r²SCAN+rVV10 run on KB3O5 [Cm] finished: average volume per atom = 13.8 Å^3/atom